Task: estimate the r2SCAN+rVV10 result for the HfCl4 adsorption complex on clean Ru(10-10) (not dissociated, surface concentration 1.09E14 cm-2).
Answer: shortest adsorbate–surface Hf–Ru distance 2.56 Å, shortest adsorbate–surface Cl–Ru distance 2.43 Å and largest change in Hf-Cl bond length on adsorption 0.212 Å

Task: estimate the vdW-DF2 result for Hf(NMe2)4 adsorbed on bare RuO2(110) (not dissociated, surface concentration 0.85E14 cm-2) (remark: partly dissociated, with a bond stretched by over 18%; at best metastable, as a reacted form is lower in r2SCAN+rVV10).
Answer: shortest adsorbate–surface Hf–Ru distance 2.79 Å